DFT results

At the MACE-MPA-0 (machine-learned potential) level, a sodium-for-magnesium substitution in cubic MgO₂ (substituted fraction x = 1/16) shows a substitution energy of 3.4 eV.

According to GLLB-SC, a sheet of ScPS4 in P-1 (2 layers) has a computed smallest direct gap of 3.579 eV.